| Crystal | Symmetry | System | Method | Remark | Result |
|---|---|---|---|---|---|
| FeCoAlGe | F-43m | - | DFT (r2SCAN) | - | ΔE_f -0.13 eV per atom |
| K2Ag8MnAl5F28 | P2 | (010) surface | the study of adsorption in HSE06 (starting from r2SCAN+rVV10's structures) | on one of two sides that nearly tie | E_ads of CO (HSE06) -0.76 eV |
| Sr2AlHF6 | Pnma | - | hybrid DFT (HSE06) | - | computed min. direct gap 6.10 eV |
| Zn2CrO4 | P4_122 | - | DFT (r2SCAN) | - | elastic shear modulus 68 GPa; Young's modulus E 181 GPa |
| CuCrMo2O8 | P-1 | - | r2SCAN+U | - | V/N 15.3 Å³ per atom |
| Cd4Ti8N7 | R-3m | - | DFT (r2SCAN) | - | V/N 12.2 Å³ per atom |
| ZrCoNiGaAl4 | I4mm | - | DFT (r2SCAN) | - | density 5.56 g/cm3; energy above the convex hull of competing phases 8 meV atom⁻¹; energy of cohesion 4.62 eV per atom; density of states at the Fermi energy 0.31 per eV per atom |
| Ni6RuZn | I4_1/amd | (103) surface | DFT (r2SCAN) | - | surface energy per unit area 2.16 J m-2 |
| NiIrP6 | Pmmn | (100) surface | DFT (r2SCAN) | - | surface energy per unit area 1.08 J m-2 |
| Y2GaSi | P21/m | - | DFT (r2SCAN) | - | incompressibility 82 GPa |
| Al2Hf2O7 | Fd-3m | (211) surface | DFT-PBEsol | perhaps lowered by a distortion | surface energy per unit area 1.06 J m-2 |
| Bi4Cu4S9 | Pnma | (100) surface | DFT (r2SCAN) | - | surface energy per unit area 0.24 J m-2 |
| Tc3NiPd2 | P2_1/m | - | DFT (r2SCAN) | - | incompressibility 250 GPa |
| KZn2Ta2F15 | R-3c | - | DFT (r2SCAN) | - | total magnetic moment per atom 0.00 μ_B/atom |
| GeAs | P-1 | - | DFT (r2SCAN) | - | elastic shear modulus 10 GPa; Young's modulus E 25 GPa |
| Ti2NbCl3 | C2/m | - | r2SCAN+D4 | - | ΔE_f -1.26 eV per atom |
| MoNiP | P-62m | - | DFT (r2SCAN) | - | elastic shear modulus 101 GPa; Young's modulus E 267 GPa |
| RbY2Th6Al14Te2 | R-3m | - | DFT (r2SCAN) | - | V/N 25.5 Å³ per atom |
| ScZr2Ga | P4/mmm | - | DFT (r2SCAN) | - | density 6.03 g/cm3; energy above the convex hull of competing phases 83 meV atom⁻¹; energy of cohesion 4.89 eV per atom; density of states at the Fermi energy 0.97 per eV per atom |
| Li7Ag32AuF40 | P2 | (10-1) surface | DFT (r2SCAN) | perhaps lowered by a distortion | surface energy per unit area 0.44 J m-2 |
| AlNbF8 | P-1 | - | G0W0 from r2SCAN (with r2SCAN's spin-orbit coupling added) | - | computed direct bandgap E_g,dir (G0W0 with SOC) 9.99 eV; computed E_g,dir − E_g (G0W0+SOC) 0.03 eV |
| Ba5Nb16O23F2 | I4/mmm | - | DFT (r2SCAN) | - | elastic shear modulus 92 GPa; Young's modulus E 234 GPa |
| LiTl2ZnAlS4 | C222 | - | DFT (r2SCAN) | - | V/N 22.0 Å³ per atom |
| AgSnF6 | P-1 | - | DFT (r2SCAN) | - | ΔE_f -2.17 eV per atom |
| CuZnSc2GaO6 | C2/m | - | DFT (r2SCAN) | - | degree of elongation of the equilibrium particle shape 1.16; Wulff shape flatness 2.48; Wulff area fraction of the main facet family 59 %; mean surface energy of the equilibrium morphology 0.65 J m-2; formation energy of a 5 nm nanoparticle -2.511 eV per atom; equilibrium morphology sphericity 0.74 |
| ordered Cd0.5Zn0.5SnO3 | Pmc2_1 | - | DFT (r2SCAN) | - | total magnetic moment per atom 0.00 μ_B/atom |
| ordered Hg0.3125Cd0.6875P2 | P1 | - | r2SCAN+rVV10 | - | ΔE_f -0.12 eV per atom |
| Pb4BiFeTi4O15 | Cmm2 | - | r2SCAN+U | - | ΔE_f -2.34 eV per atom |
| Li3SbO4 | I-43m | - | hybrid DFT (HSE06) | - | computed min. direct gap 4.55 eV |
| BeCoAlO4 | P4_122 | - | DFT (r2SCAN) | - | total magnetic moment per atom 0.00 μ_B/atom |
| Yb2TaN3 | C2/c | (100) surface | DFT (r2SCAN) | may be polar | surface energy per unit area 1.36 J m-2 |
| Lu2NiSn6 | Cmmm | (151) surface, spin-paired calculation | DFT (r2SCAN) | - | WF 4.24 eV |